Task: estimate the r²SCAN+rVV10 result for the (010) surface of WMoSi₄ (tungsten molybdenum silicide) in Cmmm (7.8 Å thick).
Answer: vacuum work function 4.62 eV